* V$_3$O$_5$F in P2$_1$, No. 4: r2SCAN+U elastic tensor component C$_{44}$ 118 GPa, elastic tensor component C$_{55}$ 89.5 GPa, elastic tensor component C$_{66}$ 135 GPa, elastic tensor component C$_{15}$ 34.6 GPa, elastic tensor component C$_{25}$ -8.4 GPa, elastic tensor component C$_{35}$ 10.4 GPa
* Ca$_2$HgAs$_2$ in Cmc2$_1$, No. 36: r2SCAN+rVV10 mean Bader charge on calcium atoms 1.43 e, mean Bader charge on mercury atoms -0.24 e, mean Bader charge on arsenic atoms -1.31 e
* Er$_2$Co$_2$Al in Immm, No. 71: r²SCAN Al quadrupolar coupling magnitude 9.78 MHz, highest Al NQR frequency 2.68 MHz
* SrPt$_2$In in R-3m, No. 166: r²SCAN N(E$_F$) with SOC 0.37 per eV per atom